Relaxed structures from a DFT study of these cases:
- the reaction Ag* + Cl* + HCOOH(g) → Ag(HCOO)* + HCl(g) at a top Ag atom (originally bonded to 4 Cl) on AgCl(100)
- the reaction Ag(HCOO)* → Ag vacancy + Ag(HCOO)(g) at a top Ag atom (originally bonded to 4 Cl) on AgCl(100)
- the reaction Ag* + Cl* → Ag vacancy + AgCl(g) at a top Ag atom (originally bonded to 4 Cl) on AgCl(100)
- the reaction Ag* + Cl* + HCOOH(g) → Ag vacancy + Ag(HCOO)(g) + HCl(g) at a top Ag atom (originally bonded to 4 Cl) on AgCl(100)
- the etch reaction AgCl(s) + HCOOH(g) → Ag(HCOO)(g) + HCl(g) of bulk AgCl (Fm-3m)
- a top Ag atom (originally bonded to 4 Cl) carrying 1 HCOO (the surface has 1 Cl fewer) on AgCl(100)

They can include metastable forms and reference structures, such as a clean host or a free molecule. Learned potentials proposed many of the starting structures, and made any amorphous part.

A slab (48 Ag, 1 C, 47 Cl, 1 H and 2 O atoms), relaxed in r2SCAN+rVV10 with the first 24 atoms held:
99
Lattice="14.0213 0 0 5.3928 12.9428 0 0 0 27.5" pbc="T T F"
Cl 13.381 0.359 6.003
Cl 8.549 1.81 6.003
Cl 2.591 2.523 6
Cl 11.781 3.973 6.004
Cl 5.829 4.673 6.002
Cl 15.015 6.129 6.002
Cl 9.067 6.83 6.003
Cl 4.235 8.28 6.004
Cl 12.298 8.995 6
Cl 7.466 10.445 6.003
Cl 15.536 11.145 6.001
Cl 10.701 12.6 6.002
Ag 2.151 0.053 6.426
Ag 11.001 1.276 6.421
Ag 5.385 2.205 6.422
Ag 14.23 3.431 6.425
Ag 8.618 4.361 6.425
Ag 3.445 5.585 6.424
Ag 11.858 6.525 6.427
Ag 6.687 7.746 6.421
Ag 15.091 8.678 6.423
Ag 9.914 9.901 6.424
Ag 18.325 10.831 6.424
Ag 13.153 12.059 6.423
Ag 9.718 6.479 8.638
Ag 8.642 1.058 8.655
Ag 3.285 2.156 8.665
Ag 11.845 3.221 8.676
Ag 15.112 5.368 8.721
Ag 4.303 7.529 8.657
Ag 12.967 8.628 8.68
Ag 7.525 9.66 8.675
Ag 16.206 10.787 8.654
Ag 10.785 11.871 8.664
Ag 5.412 12.918 8.683
Ag 6.489 4.355 8.784
Cl 11.326 0.552 9.022
Cl 5.985 1.704 9.011
Cl 14.557 2.653 8.965
Cl 9.189 3.806 9.029
Cl 12.466 5.929 8.983
Cl 6.95 6.97 9.028
Cl 15.665 8.074 9.028
Cl 10.217 9.16 8.996
Cl 4.876 10.275 9.011
Cl 13.458 11.302 9.005
Cl 8.117 12.427 9.008
Cl 3.741 4.83 9.051
Cl 8.634 1.12 11.436
Cl 9.643 6.531 11.395
Cl 16.192 10.805 11.415
Cl 10.799 11.887 11.446
Cl 13.989 0.049 11.546
Cl 3.252 2.161 11.502
Cl 11.944 3.293 11.501
Cl 4.312 7.571 11.465
Cl 12.925 8.588 11.483
Cl 7.463 9.714 11.454
Cl 15.084 5.363 11.613
Ag 14.609 2.653 11.687
Cl 6.493 4.357 11.722
Ag 11.281 0.588 11.849
Ag 5.932 1.595 11.781
Ag 9.18 3.833 11.83
Ag 12.357 5.957 11.76
Ag 15.587 8.101 11.836
Ag 10.216 9.226 11.755
Ag 13.493 11.364 11.79
Ag 8.072 12.364 11.759
Ag 3.775 4.887 11.872
Ag 4.78 10.267 11.886
Ag 6.983 7.072 12.051
Ag 10.305 5.963 13.882
Ag 4.697 6.904 13.943
Ag 14.539 4.322 14.02
Ag 9.028 0.593 14.065
Ag 12.129 2.543 14.114
Ag 5.528 3.372 14.062
Ag 13.494 8.282 14.135
Ag 7.918 9.136 14.122
Ag 16.538 10.207 14.089
Ag 11.045 11.442 14.144
Ag 5.656 12.16 14.078
Ag 3.139 1.741 14.226
O 7.981 6.459 14.237
Cl 9.749 3.279 14.4
Cl 10.378 8.858 14.412
Cl 13.636 10.825 14.415
Cl 8.453 12.196 14.431
Cl 6.471 1.091 14.498
Cl 16.23 7.773 14.451
Cl 5.487 9.615 14.546
Cl 16.867 12.676 14.482
Cl 3.124 4.27 14.551
Cl 12.716 5.943 14.738
Cl 14.4 1.813 14.828
O 6.092 5.53 15.022
C 7.341 5.69 14.999
H 7.925 5.08 15.708

A slab (48 Ag, 1 C, 47 Cl, 1 H and 2 O atoms), relaxed in r2SCAN+rVV10 with the first 24 atoms held:
99
Lattice="14.0213 0 0 5.3928 12.9428 0 0 0 27.5" pbc="T T F"
Cl 13.381 0.359 6.003
Cl 8.549 1.81 6.003
Cl 2.591 2.523 6
Cl 11.781 3.973 6.004
Cl 5.829 4.673 6.002
Cl 15.015 6.129 6.002
Cl 9.067 6.83 6.003
Cl 4.235 8.28 6.004
Cl 12.298 8.995 6
Cl 7.466 10.445 6.003
Cl 15.536 11.145 6.001
Cl 10.701 12.6 6.002
Ag 2.151 0.053 6.426
Ag 11.001 1.276 6.421
Ag 5.385 2.205 6.422
Ag 14.23 3.431 6.425
Ag 8.618 4.361 6.425
Ag 3.445 5.585 6.424
Ag 11.858 6.525 6.427
Ag 6.687 7.746 6.421
Ag 15.091 8.678 6.423
Ag 9.914 9.901 6.424
Ag 18.325 10.831 6.424
Ag 13.153 12.059 6.423
Ag 3.266 2.197 8.645
Ag 0.019 0.012 8.676
Ag 8.626 1.066 8.681
Ag 11.85 3.233 8.682
Ag 6.475 4.324 8.659
Ag 15.133 5.387 8.709
Ag 9.745 6.464 8.689
Ag 4.31 7.525 8.671
Ag 12.967 8.641 8.685
Ag 7.538 9.699 8.667
Ag 16.201 10.81 8.676
Ag 10.774 11.832 8.657
Cl 11.286 0.533 9.013
Cl 5.98 1.625 8.992
Cl 14.519 2.69 9.007
Cl 9.198 3.813 9.009
Cl 3.748 4.866 9.031
Cl 12.489 5.962 9.019
Cl 6.984 7.007 9.02
Cl 15.681 8.138 9.016
Cl 10.215 9.121 9.003
Cl 4.877 10.269 9.016
Cl 13.451 11.308 9.019
Cl 8.125 12.434 8.997
Cl 3.255 2.204 11.416
Cl 6.435 4.349 11.439
Cl 14.044 0.068 11.477
Cl 8.582 1.121 11.506
Cl 11.815 3.237 11.496
Cl 15.162 5.397 11.548
Cl 9.764 6.474 11.506
Cl 4.28 7.569 11.51
Cl 12.951 8.677 11.514
Cl 7.505 9.724 11.472
Cl 16.19 10.864 11.497
Cl 10.741 11.828 11.458
Ag 11.284 0.579 11.839
Ag 5.894 1.579 11.775
Ag 14.525 2.73 11.8
Ag 9.162 3.827 11.822
Ag 12.481 5.967 11.806
Ag 6.996 7.022 11.802
Ag 15.632 8.168 11.797
Ag 10.182 9.154 11.797
Ag 4.848 10.318 11.816
Ag 13.437 11.359 11.829
Ag 8.089 12.437 11.789
Ag 3.76 4.819 12.132
Ag 7.007 3.396 13.812
Ag 3.586 1.413 13.941
Ag 4.281 6.974 13.97
Ag 9.14 0.535 14.113
Ag 12.494 2.766 14.09
Ag 9.806 5.754 14.136
Ag 12.965 8.015 14.145
Ag 7.781 9.123 14.091
Ag 16.484 10.255 14.123
Ag 11.236 11.244 14.083
Ag 5.676 12.251 14.076
O 4.712 3.868 14.176
Ag 15.588 5.139 14.242
Cl 7.398 6.593 14.432
Cl 11.99 0.289 14.505
Cl 6.048 0.813 14.499
Cl 1.276 2.652 14.452
Cl 12.322 5.325 14.47
Cl 15.444 7.646 14.532
Cl 10.578 8.846 14.517
Cl 4.883 9.568 14.479
Cl 14.05 11.032 14.498
Cl 8.11 11.748 14.474
Cl 9.36 3.033 14.619
C 4.462 4.344 15.329
O 3.982 5.468 15.574
H 4.683 3.691 16.192

A slab (48 Ag, 1 C, 47 Cl, 1 H and 2 O atoms), relaxed in r2SCAN+rVV10 with the first 24 atoms held:
99
Lattice="14.0213 0 0 5.3928 12.9428 0 0 0 27.5" pbc="T T F"
Cl 13.381 0.359 6.003
Cl 8.549 1.81 6.003
Cl 2.591 2.523 6
Cl 11.781 3.973 6.004
Cl 5.829 4.673 6.002
Cl 15.015 6.129 6.002
Cl 9.067 6.83 6.003
Cl 4.235 8.28 6.004
Cl 12.298 8.995 6
Cl 7.466 10.445 6.003
Cl 15.536 11.145 6.001
Cl 10.701 12.6 6.002
Ag 2.151 0.053 6.426
Ag 11.001 1.276 6.421
Ag 5.385 2.205 6.422
Ag 14.23 3.431 6.425
Ag 8.618 4.361 6.425
Ag 3.445 5.585 6.424
Ag 11.858 6.525 6.427
Ag 6.687 7.746 6.421
Ag 15.091 8.678 6.423
Ag 9.914 9.901 6.424
Ag 18.325 10.831 6.424
Ag 13.153 12.059 6.423
Ag 11.822 3.22 8.649
Ag 8.624 1.074 8.658
Ag 3.254 2.162 8.663
Ag 6.503 4.305 8.67
Ag 15.092 5.376 8.673
Ag 9.708 6.438 8.714
Ag 4.291 7.536 8.677
Ag 12.957 8.636 8.68
Ag 7.533 9.686 8.688
Ag 16.195 10.778 8.68
Ag 10.784 11.825 8.688
Ag 5.435 12.939 8.66
Cl 11.304 0.492 8.991
Cl 5.952 1.637 9.02
Cl 14.523 2.673 8.996
Cl 9.173 3.804 9.032
Cl 3.754 4.837 9.016
Cl 12.433 5.966 9.008
Cl 6.958 6.989 9.015
Cl 15.666 8.118 9.014
Cl 10.193 9.101 9.018
Cl 4.886 10.268 9.02
Cl 13.441 11.306 9.006
Cl 8.152 12.413 9.003
Cl 8.613 1.118 11.435
Cl 11.817 3.228 11.419
Cl 0.061 0.027 11.459
Cl 3.243 2.206 11.469
Cl 6.479 4.351 11.51
Cl 15.034 5.395 11.476
Cl 4.245 7.567 11.495
Cl 12.965 8.672 11.496
Cl 7.509 9.719 11.514
Cl 16.165 10.838 11.506
Cl 10.767 11.811 11.51
Cl 9.687 6.415 11.553
Ag 11.384 0.552 11.774
Ag 5.931 1.636 11.803
Ag 14.534 2.711 11.791
Ag 3.718 4.886 11.818
Ag 12.393 5.972 11.798
Ag 6.947 7.047 11.797
Ag 15.623 8.139 11.843
Ag 10.191 9.107 11.806
Ag 4.848 10.299 11.828
Ag 13.445 11.344 11.819
Ag 8.135 12.46 11.799
Ag 9.208 3.77 12.127
Ag 9.269 0.224 13.808
Ag 12.425 2.624 13.946
Ag 7.021 4.121 13.975
Ag 3.698 1.702 14.08
Ag 15.625 4.853 14.079
Ag 4.696 7.055 14.119
Ag 13.152 7.862 14.087
Ag 8.131 9.441 14.141
Ag 16.492 10.103 14.118
Ag 11.425 11.489 14.133
Ag 5.802 12.279 14.081
O 9.722 2.521 14.17
Ag 9.757 5.902 14.244
Cl 6.183 1.095 14.431
Cl 12.031 0.118 14.491
Cl 1.146 2.411 14.475
Cl 4.394 4.556 14.476
Cl 12.172 5.232 14.451
Cl 7.499 7.015 14.529
Cl 15.631 7.367 14.504
Cl 10.852 9.001 14.472
Cl 4.912 9.605 14.494
Cl 8.271 11.966 14.518
Cl 14.103 10.854 14.623
C 9.381 2.932 15.324
O 8.54 3.819 15.573
H 9.888 2.465 16.187

A slab (48 Ag, 1 C, 47 Cl, 1 H and 2 O atoms), relaxed in r2SCAN+rVV10 with the first 24 atoms held:
99
Lattice="14.0213 0 0 5.3928 12.9428 0 0 0 27.5" pbc="T T F"
Cl 13.381 0.359 6.003
Cl 8.549 1.81 6.003
Cl 2.591 2.523 6
Cl 11.781 3.973 6.004
Cl 5.829 4.673 6.002
Cl 15.015 6.129 6.002
Cl 9.067 6.83 6.003
Cl 4.235 8.28 6.004
Cl 12.298 8.995 6
Cl 7.466 10.445 6.003
Cl 15.536 11.145 6.001
Cl 10.701 12.6 6.002
Ag 2.151 0.053 6.426
Ag 11.001 1.276 6.421
Ag 5.385 2.205 6.422
Ag 14.23 3.431 6.425
Ag 8.618 4.361 6.425
Ag 3.445 5.585 6.424
Ag 11.858 6.525 6.427
Ag 6.687 7.746 6.421
Ag 15.091 8.678 6.423
Ag 9.914 9.901 6.424
Ag 18.325 10.831 6.424
Ag 13.153 12.059 6.423
Ag 8.577 1.067 8.647
Ag 0.01 0.01 8.67
Ag 3.258 2.148 8.666
Ag 11.848 3.223 8.676
Ag 6.469 4.286 8.711
Ag 15.073 5.384 8.677
Ag 9.716 6.486 8.684
Ag 4.29 7.531 8.687
Ag 12.953 8.625 8.681
Ag 7.543 9.668 8.687
Ag 16.215 10.787 8.657
Ag 10.776 11.869 8.659
Cl 11.281 0.522 8.995
Cl 5.93 1.652 9.032
Cl 14.533 2.684 9.016
Cl 9.192 3.814 9.007
Cl 3.716 4.832 9.015
Cl 12.428 5.965 9.015
Cl 6.95 6.948 9.017
Cl 15.665 8.115 9.021
Cl 10.202 9.156 9.01
Cl 4.909 10.259 9.002
Cl 13.456 11.283 8.991
Cl 8.103 12.425 9.022
Cl 8.579 1.079 11.417
Cl 10.769 11.916 11.44
Cl 14.022 0.047 11.474
Cl 3.23 2.196 11.511
Cl 11.793 3.241 11.478
Cl 6.443 4.262 11.549
Cl 15.024 5.413 11.498
Cl 9.726 6.519 11.498
Cl 4.266 7.559 11.514
Cl 12.924 8.691 11.508
Cl 7.528 9.658 11.506
Cl 16.229 10.816 11.457
Ag 11.295 0.555 11.79
Ag 14.497 2.728 11.815
Ag 9.151 3.823 11.799
Ag 3.704 4.89 11.796
Ag 12.385 5.989 11.838
Ag 6.95 6.956 11.805
Ag 15.626 8.146 11.827
Ag 10.202 9.194 11.824
Ag 4.891 10.297 11.792
Ag 13.534 11.347 11.774
Ag 8.085 12.422 11.803
Ag 5.973 1.623 12.131
Ag 11.429 11.023 13.811
Ag 9.172 0.473 13.945
Ag 3.786 1.978 13.97
Ag 12.401 2.717 14.078
Ag 15.468 4.919 14.128
Ag 9.892 5.714 14.094
Ag 4.865 7.306 14.148
Ag 13.245 7.957 14.119
Ag 8.171 9.351 14.138
Ag 16.581 10.143 14.082
Ag 5.84 12.521 14.097
O 6.482 0.382 14.181
Ag 6.515 3.774 14.244
Cl 8.32 11.896 14.434
Cl 11.918 0.277 14.477
Cl 1.154 2.421 14.482
Cl 8.921 3.083 14.451
Cl 4.256 4.873 14.532
Cl 12.374 5.233 14.505
Cl 7.598 6.861 14.469
Cl 15.69 7.463 14.498
Cl 5.027 9.827 14.515
Cl 14.179 10.912 14.501
Cl 10.852 8.713 14.617
C 6.139 0.796 15.334
O 5.286 1.673 15.578
H 6.655 0.343 16.198

A molecule (1 Ag, 1 C, 1 H and 2 O atoms), relaxed in r2SCAN+rVV10:
5
pbc="F F F"
Ag 1.528 1.363 0.109
O 0.779 -0.782 -0.177
C -0.391 -0.349 -0.028
O -0.703 0.85 0.183
H -1.213 -1.083 -0.087
